First-principles data

At the r²SCAN level, C40 NbSi2 (P6_222, no. 180) (slab: large) (remark: −1.74 eV and −1.13 eV on other faces) shows a fluorine adsorption energy calculated with the r²SCAN functional of -1.85 eV.

At the r²SCAN level, the (0001) surface of CoIr2 (P-3m1) (slab: large) shows a fluorine adsorption energy calculated with the r²SCAN functional of 0.57 eV.

According to r²SCAN, the (10-14) surface of TiNbC2 (R-3m) has a fluorine adsorption energy calculated with the r²SCAN functional of -0.87 eV.

At the r²SCAN level, the (110) surface of Ti5Si4 (P4_12_12, no. 92) shows a fluorine adsorption energy calculated with the r²SCAN functional of -2.63 eV.

At the r²SCAN level, the (001) surface of Ta4Co3Au2 (I4/mmm, no. 139) (slab: large) shows a fluorine adsorption energy calculated with the r²SCAN functional of 0.30 eV.

At the r²SCAN level, the (105) surface of Ru3Al2 (I4/mmm, no. 139) (slab: large) shows a fluorine adsorption energy calculated with the r²SCAN functional of -1.09 eV.

At the r²SCAN level, the (0001) surface of PdHf8Ge4Te8 (R3m) shows a fluorine adsorption energy calculated with the r²SCAN functional of 0.35 eV.

According to r²SCAN, the (010) surface of Ti2VCrBC3 (Cmcm) (slab: large) has a fluorine adsorption energy calculated with the r²SCAN functional of -0.39 eV.